Pt4S (P-421c) by LAK (remark: doubtful: the average over energy may be far from the value at the Fermi level itself, and can even change the other way) -> density of states within about 0.2 eV of the Fermi level 0.461 states/eV per atom
Sc$_4$Co (I4/m, tetragonal) by r2SCAN -> density of states within about 0.2 eV of the Fermi level 1.110 states/eV per atom
CeLaCd$_3$Pb$_3$ (P$\bar{4}$m2, tetragonal), (100) plane strained biaxially by +2.4%, remaining dimensions unchanged by PBEsol -> density of states within about 0.2 eV of the Fermi level 1.481 states/eV per atom, energy relative to the unstrained cell 11.46 meV/atom, mean in-plane stress, positive in tension 2.846 GPa
V3MoCo3Al (P-6m2), on the lattice of Ti3MoCo3Al by vdW-DF-C09 -> density of states within about 0.2 eV of the Fermi level 1.284 states/eV per atom